Simulation summary

According to r2SCAN, the (010) surface of ZnSeO3 (Pbca) (ending in O over ZnO) has an outer atoms move out from slab middle (O) of 0.07 Å. At the r²SCAN with HSE06 band edges level, the oxygen self-interstitial (O_i) in rhombohedral AlBiO3 (R3c) (at the chemical potential limit most favorable to the defect) (remark: further charges may be stable) shows a formation energy with Fermi level at valence band top (charge 0) of 3.31 eV, a formation energy with Fermi level at valence band top (charge -1) of 6.57 eV and a formation energy with Fermi level at valence band top (charge -2) of 8.90 eV. According to r2SCAN, the (10-11) surface of Sn2TaNbS4 (P-6m2) (ending in half a plane of S over S and Nb) has a work function of 4.42 eV. At the HSE06 level, the beryllium-phosphorus pair (Be_Ga–P_N) in wurtzite GaN (P6_3mc) (remark: Be_Ga–P_N(+5) can rearrange into a lower defect; Be_Ga–P_N(+5) has rearranged away from the named sites; Be_Ga–P_N(+5) may not be converged; Be_Ga–P_N can rearrange into a lower defect) shows a net spin moment (charge +5) of 0 μB. At the r²SCAN with HSE06 band edges level, alpha-V2Mg2O7 (P2_1/c) (remark: only lower bounds) shows a p type limit above valence band of 1.50 eV and a n type limit below conduction band of 0.42 eV. According to HSE06, the calcium-nitrogen pair (Ca_Al–N_O) in α-Al2O3 (R-3c) (remark: the host may rearrange around Ca_Al–N_O(+2)) has a net spin moment (charge +2) of 0 μB. According to r²SCAN+rVV10 with HSE06 band edges, substitutional nitrogen on the oxygen site (N_O) in Bi2S6O21 (P-1) (Wyckoff position 2i (0.27, 0.72, 0.44), at the chemical potential limit that most favours the defect) has a formation energy with Fermi level at valence band top (charge +1) of 2.32 eV, a formation energy with Fermi level at valence band top (charge 0) of 3.07 eV and a formation energy with Fermi level at valence band top (charge -1) of 5.08 eV. At the r²SCAN+U level, the (100) face of Co2BiBP2O10 (P2_1/m) (terminated by B (out of BO2), with 2 O, 2 O (out of BO2) and O beneath) shows a surface energy of 0.52 J/m².